{"compound": "rhombohedral NiAgCu3", "space_group": "R3m", "method": "EAM (force field)", "c44 [GPa]": 26.41, "Voigt-Reuss-Hill Poisson ratio ν_VRH": 0.389, "aggregate compressional wave velocity V_P [km/s]": 4.141, "transverse wave speed c_T in a polycrystalline solid [km/s]": 1.767, "θ_D from the mean sound velocity [K]": 252.5}
{"compound": "Ti4WMn5", "space_group": "P4/mmm", "method": "MACE-MPA-0 (machine-learned potential)", "c44 [GPa]": 60.08, "Voigt-Reuss-Hill Poisson ratio ν_VRH": 0.323, "aggregate compressional wave velocity V_P [km/s]": 6.097, "transverse wave speed c_T in a polycrystalline solid [km/s]": 3.121, "θ_D from the mean sound velocity [K]": 439.4}
{"compound": "rhombohedral Rb3TiCl6", "space_group": "R-3", "method": "DFT (PBEsol)", "c44 [GPa]": 4.12, "maximum zone-centre phonon frequency ω_max of the modelled cell [cm⁻¹]": 292.7, "highest spin moment of any atom [μ_B]": 0.829, "Voigt-Reuss-Hill Poisson ratio ν_VRH": 0.385, "aggregate compressional wave velocity V_P [km/s]": 2.790, "transverse wave speed c_T in a polycrystalline solid [km/s]": 1.208}
{"compound": "rhombohedral ordered In0.6Ga0.4N", "space_group": "R3m", "method": "GFN1-xTB (tight binding)", "c44 [GPa]": 33.67, "Voigt-Reuss-Hill Poisson ratio ν_VRH": 0.311, "empirical Vickers hardness estimate [GPa]": 5.496}